r2SCAN meta-GGA run on tetragonal Cu₄CsSe₃ (P4/mmm, #123) finished: width of hyperbolic range = 0.07 eV, mean interband ε2 from 800 to 2500 nm = 2.4